* monoclinic Li2Mn2Cl7 [C2/m]: r2SCAN+U+rVV10 shifted to the HSE06 gap direct absorption coefficient at 589 nm 14 per μm, theoretical maximum power conversion efficiency of a 0.5 μm thick solar cell from direct absorption 30.8 %
* monoclinic OsBr2Cl8 [C2/m], Os-189 Moessbauer spectrometry: r2SCAN+rVV10 e²qQ for Os 13.05 mm/s, electric field gradient (EFG) V_zz at osmium nuclei 18.3 ×10²¹ V/m², osmium electric field gradient (EFG) asymmetry parameter 0.29
* Sr6Mg2In [Fmmm]: r²SCAN electric field gradient (EFG) V_zz at magnesium nuclei -0.05 ×10²¹ V/m², magnesium electric field gradient (EFG) asymmetry parameter 0.21, abs(C_Q) for Mg 0.225 MHz, position of the highest-frequency peak in the magnesium NQR spectrum 0.067 MHz, electric field gradient (EFG) V_zz at indium nuclei 0.68 ×10²¹ V/m², indium electric field gradient (EFG) asymmetry parameter 0.25
* Bi3AsSe3 [P21/m], electrons: r2SCAN+SOC (remark: The undoped crystal's own electrons and holes change the coefficient by 10 μV/K or more up to 10¹⁹ per cm³ at 300 K, up to 10¹⁹ at 600 K and up to 10²⁰ at 900 K, and the second set's often at heavier doping and lower temperature too. Those values hang on the gap, and on giving electrons and holes the same relaxation time. r2SCAN usually makes a gap too narrow. HSE06 gives these bands a gap of 0.04 eV) 900 K Seebeck coefficient when doped to 1e+18 carriers per cubic centimeter -56 μV K⁻¹
* orthorhombic Ba4Ag3Au [Pmm2]: r²SCAN electric field gradient (EFG) V_zz at gold nuclei 10.7 ×10²¹ V/m², gold electric field gradient (EFG) asymmetry parameter 0.76, abs(C_Q) for Au 142 MHz, position of the highest-frequency peak in the gold NQR spectrum 77.3 MHz
* monoclinic LiSrAuS2 [P2/c]: r²SCAN electric field gradient (EFG) V_zz at gold nuclei -57.0 ×10²¹ V/m², gold electric field gradient (EFG) asymmetry parameter 0.04, abs(C_Q) for Au 755 MHz, position of the highest-frequency peak in the gold NQR spectrum 377 MHz
* monoclinic Na2MnRh2Se6 [C2/m]: r2SCAN+SOC Mn orbital moment for magnetization along [1 −0.44 0.27] 0.026 μB, Rh orbital moment for magnetization along [1 −0.44 0.27] 0.004 μB, Mn orbital moment for magnetization along [1 0.69 0.59] 0.026 μB, Rh orbital moment for magnetization along [1 0.69 0.59] 0.000 μB
* Ge4Te3Se [R3m], Se vacancy: HSE transition level ε(+2/0) measured from the VBM 0.10 eV, transition level ε(+2/0) measured down from the CBM 0.39 eV